Calculated properties

We ran scalar-relativistic Hartree-Fock on a free pair of neutral selenium and tellurium atoms (lowest state found, head-on (180° c.m. scattering), c.m. energies) (remark: not checked against measurements) and found that its apsis of the collision at 1 eV is 1.988 Å, its apsis of the collision at 3 eV is 1.889 Å, its apsis of the collision at 10 eV is 1.708 Å, its apsis of the collision at 30 eV is 1.479 Å, its apsis of the collision at 100 eV is 1.180 Å and its apsis of the collision at 300 eV is 0.922 Å.